Simulation summary

Pd2 Y1 [P6/mmm, hexagonal]
functional: r2SCAN
imaginary part of the interband dielectric function at 3 eV: 14
imaginary part of the interband dielectric function at 5 eV: 5.3

Au1 Ga2 In1 Sr1 [Imm2, orthorhombic]
functional: r2SCAN
imaginary part of the interband dielectric function at 3 eV: 15
imaginary part of the interband dielectric function at 5 eV: 4.4

AgGa4Al3 [C2/m]
functional: r2SCAN
imaginary part of the interband dielectric function at 3 eV: 8.8
imaginary part of the interband dielectric function at 5 eV: 1.8

Ca1 Mg1 Sr1 [P4/nmm, tetragonal]
functional: r2SCAN
imaginary part of the interband dielectric function at 0.5 eV: 81
imaginary part of the interband dielectric function at 0.75 eV: 36
imaginary part of the interband dielectric function at 1 eV: 20
imaginary part of the interband dielectric function at 1.25 eV: 13
imaginary part of the interband dielectric function at 1.5 eV: 9.5
imaginary part of the interband dielectric function at 2 eV: 4.0